Computed values

Crystal, Space group, Functional, Remark, ΔH_f [eV/atom]
Ni₅Pd, "P-6m2, no. 187", DFT-PBEsol, -, 0.09
ordered Hf₁.₅Ti₀.₅BiP, "P3m1, no. 156", DFT-HSE06, doubtful: it includes the strain energy of another functional's geometry, -0.92
Ta2Ru3Al, P4/mmm, DFT-HSE06, doubtful: it includes the strain energy of another functional's geometry, -0.75
Ir₃MoTi₂Si₃, "Amm2, no. 38", TM, doubtful: it includes the strain energy of another functional's geometry, -0.89
NiAs-type IrSb, -, DFT-HSE06, doubtful: it includes the strain energy of another functional's geometry, -0.34
Cu₄La₄S₇O, "R3m, no. 160", DFT-PBEsol, -, -1.41
Ag5Cu4, R3, vdW-DF-C09, doubtful: it includes the strain energy of another functional's geometry, 0.12
CdCoOS, P4/nmm, DFT-r2SCAN, doubtful, -0.74
ordered In₀.₅Ga₀.₅Al₄N₂P₃, "Cm, no. 8", vdW-DF2, -, -0.69
Mn4Ru4Rh4SiGe3, P-43m, DFT-r2SCAN, doubtful: it includes the strain energy of another functional's geometry, -0.51
Cu₄AgNiCo₆, "Cm, no. 8", DFT-HSE06, -, 0.02
Zr2TaSe5Te, Cm, optPBE-vdW, doubtful: it includes the strain energy of another functional's geometry, -1.08